1. Au3P11 (Cm): DFT (r2SCAN) electron density of states mass 1.4 m_e, effective density of conduction states at 300 K 3.9e+19 per cm³, distance to the next conduction band 0.43 eV, hole mass 0.29 m_e, hole density of states mass 0.36 m_e, effective density of valence states at 300 K 5.4e+18 per cm³
2. BiScSe3 (No. 11): r2SCAN+rVV10 shifted to the HSE06 gap computed onset above band gap 0.48 eV, onset of direct absorption at 10 per μm 2.56 eV, direct absorption at 589 nm 1.8 per μm, efficiency of an ideal solar cell 0.5 μm thick by direct absorption 16.0 %